DFT results

[DFT-r2SCAN] δ-AuSn (#194), Pt substituting for Au (Pt_Au), 1 in 16: unit-cell edge length a = 4.337 Å, unit-cell parameter c = 5.604 Å, average distance from the impurity site to the 8 nearest atoms = 2.791 Å, lattice volume change on a per-atom basis = -0.765 %
[DFT-r2SCAN] ZnAl4As4Se (R3m): average volume per atom = 22.9 A^3/atom
[r2SCAN+rVV10] Ni₄Au₂Sn₇ (100) (#12), 13.2 Å film: WF = 4.62 eV
[HSEsol] TaNb11, (001) film, about 15 Å thick: electronic DOS in a window of about ±0.2 eV centered on the Fermi energy = 0.754 states/eV per atom